First-principles data

P at the Cu(111)/TiN(111) coincidence interface with Ti-terminated TiN (lowest-energy interstitial position, area per solute 0.66 nm², commensurate at 4:3 surface cells, twist angle of 30°, in-plane strains of -2.4% and -2.4% in TiN) was studied in DFT (r2SCAN) (remark: not checked against measurements; an idealized interface, with no sites tried inside the TiN), where its segregation energy from a substitutional site in bulk Cu (negative if bound) equals -0.55 eV.
fcc Cu Σ3(111)[11̄0] symmetrical tilt grain boundary with Nb solute (area per solute atom of 0.66 nm²) was studied in RPBE (remark: the same calculation in r2SCAN missed its lab check), where its segregation energy from a substitutional site in bulk Cu (negative if bound) (most stable site) equals -0.03 eV.
Zr at the coincidence boundary between Cu (111) and 3C-SiC (1̄1̄1̄) terminated by C (solute replacing Cu, d = 0.6 Å from the interface plane, solute density 1/0.72 nm⁻², coincidence cell 13:9, twist 13.9°, ε(SiC) = -1.4%, -1.4%) was studied in DFT (r2SCAN) (remark: not checked against measurements; an idealized interface, with no sites tried inside the SiC), where its segregation energy from a substitutional site in bulk Cu (negative if bound) equals -1.65 eV.